DFT results

At the DFT (LDA) level, Mg6Rh2Pd [P-3m1] (remark: doubtful: it includes the strain energy of another functional's geometry) shows a ΔH<sub>f</sub> of -0.41 eV per atom.
According to PET-MAD-S 1.6 (machine-learned potential), SrAgO<sub>2</sub> [C2/m] (+2.4% uniaxial strain parallel to [001]) has an average volume per atom of 15.6 A^3/atom.
At the DFT (r2SCAN) level, AlGa<sub>3</sub>SnSb<sub>2</sub>Te [Cm] shows an average volume per atom of 29.6 A^3/atom.
At the DFT (PBEsol) level, GaAl<sub>3</sub>N<sub>4</sub> [R3m] shows a lowest Γ-point phonon frequency excluding acoustic modes (imaginary reported as negative) of 124.9 1/cm, a mean electronic dielectric constant ε<sub>∞</sub> of 4.917, a directionally averaged long-wavelength refractive index of 2.217 and a double refraction (n<sub>e</sub> − n<sub>o</sub>) of -0.004.
At the MACE-MPA-0 (machine-learned potential) level, Sc<sub>2</sub>HfRh<sub>2</sub> [P-3m1] shows a lowest Γ-point phonon frequency excluding acoustic modes (imaginary reported as negative) of 109.2 1/cm.
At the MACE-MPA-0 (machine-learned potential) level, NiCo<sub>3</sub> [Pmmm] shows a lowest Γ-point phonon frequency excluding acoustic modes (imaginary reported as negative) of 145.0 1/cm.
At the DFT (PBEsol) level, Be<sub>3</sub>CdZn<sub>2</sub>S<sub>6</sub> [P3m1] shows an incompressibility of 80 GPa.
At the r2SCAN+SOC level, ZrTaZn [Imma] shows a ΔH<sub>f</sub> of -0.07 eV per atom.
According to rSCAN, AlGa<sub>3</sub>S<sub>6</sub> [P1] (remark: doubtful: it includes the strain energy of another functional's geometry) has a ΔH<sub>f</sub> of -0.94 eV per atom.
According to PET-MAD-S 1.6 (machine-learned potential), In<sub>2</sub>Al<sub>3</sub>P<sub>2</sub>As<sub>3</sub> [R3m] (remark: without LO-TO splitting) has a highest optical phonon frequency at Γ of 435 1/cm.
At the DFT (r2SCAN) level, MgIn3Ga2O8 [Imm2] shows an average volume per atom of 12.3 A^3/atom.
According to PBEsol+U+SOC, BaFeCoP<sub>2</sub> [I-4m2] has a near-Fermi-level density of states (DOS, window half-width ≈ 0.2 eV) of 0.450 states/eV per atom.
At the DFT (PBEsol) level, SrMgZn<sub>2</sub>Al<sub>2</sub> [P-3m1] shows an incompressibility of 52 GPa.
According to hybrid DFT (HSE06), ZrNbSn [I4/mmm] (+3% biaxial strain in the (110) plane, other dimensions held) (remark: without LO-TO splitting) has a highest optical phonon frequency at Γ of 224 1/cm.
According to rVV10, Ga<sub>4</sub>Te<sub>3</sub>Se [P3m1] (under an applied pressure of 4.5 GPa) (remark: without LO-TO splitting) has a highest optical phonon frequency at Γ of 295 1/cm.
According to PET-MAD-S 1.6 (machine-learned potential), MgCd<sub>4</sub>ZnSe<sub>6</sub> [P3m1] (remark: without LO-TO splitting) has a highest optical phonon frequency at Γ of 312 1/cm.